Calculated properties

- La$_2$Ag$_2$GeSi (P$\bar{6}$m2, #187): DFT-r2SCAN average Bader volume per La atom 22.8 Å³, average Bader volume per Ag atom 22.9 Å³, average Bader volume per Ge atom 26.2 Å³, average Bader volume per Si atom 25.9 Å³
- Ca$_3$MgSn (Cmcm, #63): DFT-r2SCAN average Bader volume per Ca atom 17.9 Å³, average Bader volume per Mg atom 41.5 Å³, average Bader volume per Sn atom 57.2 Å³
- TaNbW$_2$S$_8$ (Pmm2, #25): r2SCAN+rVV10 average Bader volume per Ta atom 12.1 Å³, average Bader volume per Nb atom 12.0 Å³, average Bader volume per W atom 13.3 Å³, average Bader volume per S atom 21.9 Å³
- Nb$_3$MoGa$_2$C$_2$ (P3m1, #156): DFT-r2SCAN average Bader volume per Nb atom 13.6 Å³, average Bader volume per Mo atom 14.0 Å³, average Bader volume per Ga atom 18.5 Å³, average Bader volume per C atom 10.6 Å³
- C$_{12}$H$_{10}$N$_2$O$_5$Pb (Cc, #9): r2SCAN+rVV10 average Bader volume per N atom 14.4 Å³, average Bader volume per H atom 5.3 Å³, average Bader volume per Pb atom 22.1 Å³, average Bader volume per C atom 9.7 Å³, average Bader volume per O atom 16.5 Å³
- Li5ReO6 (C2/m): DFT-r2SCAN average Bader volume per Li atom 2.8 Å³, average Bader volume per Re atom 8.4 Å³, average Bader volume per O atom 13.3 Å³
- C$_{10}$H$_7$N$_5$O$_2$ (Cc, #9): r2SCAN+rVV10 average Bader volume per C atom 9.5 Å³, average Bader volume per H atom 5.0 Å³, average Bader volume per O atom 16.2 Å³, average Bader volume per N atom 14.0 Å³
- strontium metaniobate (P6$_3$/mcm, #193): DFT-r2SCAN average Bader volume per Sr atom 18.3 Å³, average Bader volume per Nb atom 8.9 Å³, average Bader volume per O atom 15.7 Å³